DFT results

Task: estimate the r2SCAN meta-GGA result for a pair made of a hydrogen interstitial and a hydrogen interstitial in 4H-SiC (4H phase, 0 charge state, C_3v configuration).
Answer: d(H–H) at the defect 0.747 Å and net spin magnetic moment 0 Bohr magnetons

Task: estimate the PBEsol at r2SCAN's lattice result for a pair made of a hydrogen interstitial and a hydrogen interstitial in α-quartz SiO₂ (P3₂21, #154) (charge state 0, C2 symmetry).
Answer: d(H–H) at the defect 0.756 Å

Task: estimate the PBEsol at r2SCAN's lattice result for a pair made of a hydrogen interstitial and a hydrogen interstitial in β-Si₃N₄ (C_3h geometry, charge q = 0).
Answer: d(H–H) at the defect 0.758 Å

Q: What does PBEsol at r2SCAN's lattice give for a pair made of a hydrogen interstitial and a hydrogen interstitial in hexagonal GaN (trigonal C_3v center, charge q = 0)?
A: The d(H–H) at the defect is 0.756 Å.